Calculated properties

HgZnSSe [P222₁]; r2SCAN meta-GGA; lattice parameter along the a axis: 5.742 Å; b-axis lattice constant: 5.871 Å; lattice constant c: 5.743 Å
GdPd₂Si₃ [P6/mmm]; r2SCAN meta-GGA; V/N: 16.4 A^3/atom